Computed values

ScHfZr<sub>2</sub> (space group Cmmm) | PBEsol | bulk resistivity at room temperature: 45.0 micro-ohm cm
MgPb<sub>2</sub>Zn<sub>2</sub>Se<sub>5</sub> (space group I-4m2) | HISS | average electron effective mass: 1.34 m₀
RbAg2Cl3 (space group Immm) | r2SCAN | total (electronic + ionic) dielectric constant: 8.5
ordered RbSe<sub>0.75</sub>S<sub>0.25</sub> (space group P3m1) | PBEsol | average volume per atom: 36.0 Å³/atom
RbCaSbI<sub>6</sub> (space group P312), +1.5% biaxial strain in the (0001) plane | LDA (remark: doubtful: it relaxed to a cell whose proportions differ from the given one's by over 8%) | average volume per atom: 43.3 Å³/atom
Co<sub>2</sub>PdPt (space group P4/mmm) | EAM (force field) | average volume per atom: 13.0 Å³/atom
LaNi<sub>2</sub>Si (space group R-3m) | r2SCAN | basal-plane ρ<sub>e</sub>-ph at 300 K: 12.14 micro-ohm cm | phonon-induced electrical resistivity in the c direction at 300 K: 47.32 micro-ohm cm | λ: 0.354 | mean free path of electrons at 300 K: 7.734 nm
HfPtNiCu (space group Pmmm) | SevenNet-0 (machine-learned potential) (remark: without LO-TO splitting) | highest Γ-point phonon frequency: 190 cm^-1
ordered CdSe<sub>0.75</sub>Te<sub>0.25</sub> (space group Pmm2) | PET-OMat-S (machine-learned potential) | formation energy per atom: -0.58 eV per atom
ZrTi<sub>4</sub>HfN<sub>6</sub> (space group P3m1) | r2SCAN | formation energy per atom: -1.90 eV per atom
Cd<sub>4</sub>MgBeSe<sub>5</sub>Te (space group Cm) | PET-OMat-S (machine-learned potential) (remark: without LO-TO splitting) | highest Γ-point phonon frequency: 455 cm^-1
HgAlPSe (space group R3m) | PET-OMat-S (machine-learned potential) | min. optical phonon freq. at Γ (imag. as negative): 46.69 cm^-1 | lattice thermal conductivity (κ<sub>xx</sub> + κ<sub>yy</sub> + κ<sub>zz</sub>)/3 at 300 K: 2.891 W/mK | basal-plane (⊥ c) lattice thermal conductivity at T = 300 K: 3.345 W/mK | c-axis lattice thermal conductivity at 300 K: 1.982 W/mK | direction-averaged lattice contribution to the thermal conductivity at 300 K with every element isotopically pure: 2.905 W/mK
Ca2MgBiAs (space group Cmc21) | HSE06 | calculated lowest direct bandgap: 1.460 eV
CdSe (space group Fm-3m), +2% biaxial strain in the (001) plane | r2SCAN+D3(BJ) | calculated energy band gap: 0.00 eV [measured: unstrained CdSe (wurtzite, P63mc): band gap 1.73 eV]
ScGaAlN<sub>3</sub> (space group P3m1), +1% uniaxial strain along [1-100], other dimensions held | HSE06 | calculated lowest direct bandgap: 3.228 eV
MgZn<sub>2</sub>SSe<sub>2</sub> (space group Cmc2<sub>1</sub>) | r2SCAN | formation energy per atom: -1.10 eV per atom